DFT results

At the HSE06 level, an InAl₂SbAs₂(1 0 0) slab [Imm2] (6.3 Å film) shows a computed min. direct gap of 1.063 eV.

According to revTPSS, a freestanding sheet of Sn₂GeSe₆ [C2/m] (1 layer) has a computed min. direct gap of 0.430 eV.